Calculations on a Li substitutional on As (Li_As) in alpha-arsenic triselenide (4e site, 3-fold Se coordination, ⟨d⟩ = 2.42 Å) with HSE06 yield a nearest-neighbor Li-Se distance (charge state +2) of 2.58 Å, a Δr(Li) from the lattice site, q = +2 of 1.96 Å, a nearest-neighbor Li-Se distance (charge state 0) of 2.59 Å, a Δr(Li) from the lattice site, q = 0 of 1.08 Å, a nearest-neighbor Li-Se distance (charge state -2) of 2.49 Å and a Δr(Li) from the lattice site, q = -2 of 0.25 Å.